Calculated properties

At the HSE06 hybrid DFT level, Pb₂TeBr₂ (R3̄m, No. 166) (on the lattice of Pb2TeI2) shows a theoretical band gap of 2.29 eV.
At the HSE06 hybrid DFT level, Ga3AsSb2 (P3m1) (at 4 GPa) (remark: doubtful) shows a theoretical band gap of 0.21 eV.
At the HSE06 hybrid DFT level, Al₂NP (P3m1, No. 156) (at 3 GPa) shows a theoretical band gap of 0.25 eV.
At the HSE06 hybrid DFT level, ordered LuTa₀.₅Nb₀.₅O₄ (I4̄, No. 82) shows a theoretical band gap of 5.44 eV.
At the PBEsol+DMFT level, Ni₃Fe₂ (I4/mmm, No. 139) shows a theoretical band gap of 0.00 eV.
At the rev-vdW-DF2 level, HfAg₂BaSe₄ (I222, No. 23) shows a theoretical band gap of 0.59 eV.
According to r2SCAN+D3(BJ)-ATM, Na2HfCl4Br2 (I4/m) has a theoretical band gap of 4.04 eV.
According to DFT (PBEsol), ordered Mg₀.₅Hg₀.₅SnP₂ (I4̄, No. 82) (+0.8% uniaxial strain along [001]) has a theoretical band gap of 0.52 eV.